Simulation summary

Compound	Symmetry	System	Functional	Remark	Electron effective mass m* [m_0]
In4Se3S	Pm	-	DFT (LDA)	-	0.08
SrCO3	Ama2	-	DFT (LDA)	-	0.84
cubic Ba4S3O	P-43m, No. 215	-	BEEF-vdW	-	0.42
orthorhombic MgTa2Se4	Pnnm, No. 58	-	DFT-r2SCAN	-	0.54
tetragonal K2CdGeSe4	I-42m, No. 121	-	SCAN	-	0.50
orthorhombic Rb2GeClIBr2	Immm, No. 71	-	rSCAN	-	0.12
monoclinic ordered K2.5Rb0.5AuBr2	C2, No. 5	-	DFT-r2SCAN	doubtful	0.84
monoclinic N2S3Cl2	P2_1, No. 4	2D sheet, thickness of 2 layers	r²SCAN+D3(BJ)	-	0.95
monoclinic Cr2MnZnF8	C2/m, No. 12	-	DFT-PBEsol	not the ground state	0.75
triclinic InGa2BNP3	P1, No. 1	-	vdW-DF2	-	0.22
orthorhombic ordered Ga0.6Al0.4P0.6Sb0.4	Imm2, No. 44	-	r²SCAN+SOC	-	0.34
orthorhombic SrCaMgAsSb	Cmc2_1, No. 36	-	DFT (LDA)	-	0.29